DFT results

LC-ωPBE-D3(BJ)/SMD//B3LYP-D4 predicts that the aqueous cleavage of the Ti-N bond of Ti(OOH)(OH)2-NHTi(OH)3 (a cluster model of titanium nitride in peroxide) by H2O2 (keeping its O-O bond) (1 M etchant, 3 more waters treated explicitly, bond from the metal to the incoming group forms first) (remark: this method missed its lab check; the vibrations don't confirm a saddle; includes the metal's uptake of water; the metal may hold too few waters; forms with a further bridge, which can be much lower, were left out) has a TS4 Gibbs energy ΔG referenced to the separate reactants at 25 °C (Ti–N bond rupture) of 2.9 kJ/mol.

LC-ωPBE-D3(BJ)/SMD//B3LYP-D4 predicts that the aqueous cleavage of the Si-N bond of SiF3-NHSiH3 (a cluster model of silicon nitride) by water (helped by H2SO4) (3 further explicit waters, etchant at 1 mol/L, its parts already together, associative path) (remark: this method missed its lab check) has a G_rel of TS4 (Si-O scission, H transfer, T = 25 °C, isolated reactants as zero) of 8.9 kJ/mol.

ωB97M-V/C-PCM//B3LYP-D4 predicts that the aqueous reaction Si(NH2)2F-NHSiH3 + H3PO4 + H3O⁺ (Si–N cleavage, silicon nitride cluster model) (reactants plus 3 explicit H2O, preformed etchant complex conc. 1 M, associative mechanism) (remark: this method missed its lab check) has a Gibbs free energy change at 25 °C from the separated reactants to transition state 4 (H-transfer step) of -73.1 kJ/mol, a relative Gibbs energy of intermediate 4 (adduct, 25 °C, separated reactants taken as zero) of -100.3 kJ/mol, a G_rel of the 6th TS (Si–N bond scission, T = 25 °C, zero at separated reactants) of -80.5 kJ/mol and a G(product complex) − G(separated reactants) at 25 °C of -111.6 kJ/mol.